Computed values

formula, theory, remark, "log10 of the first-order rate coefficient at the high-pressure limit, in s⁻¹, at 200 °C", "log10 of the first-order rate coefficient at the high-pressure limit, in s⁻¹, at 300 °C", "log10 of the first-order rate coefficient at the high-pressure limit, in s⁻¹, at 400 °C"
the gas-phase reaction SiF3(NHtBu) → SiF3(NH2) + Me2C=CH2, transition-state theory on ωB97M(2)//PBE0-D3(BJ), not checked against measurements, -18.1, -12.5, -8.6
gas-phase reaction SnH3(NEt2) → SnH4 + EtN=CHMe, transition-state theory on r2SCAN-D4//PBE0-D3(BJ), not checked against measurements, -12.3, -7.8, -4.7
gas-phase reaction Ti(NHtBu)(NMe2)3 → Ti(NH2)(NMe2)3 + Me2C=CH2, transition-state theory on ωB97M-V//PBE0-D3(BJ), not checked against measurements, -18.8, -13.2, -9.3
the gas-phase reaction SiH3(NEtMe) → SiH4 + MeN=CHMe, transition-state theory on CCSD(T)//PBE0-D3(BJ), not checked against measurements, -20.9, -14.9, -10.7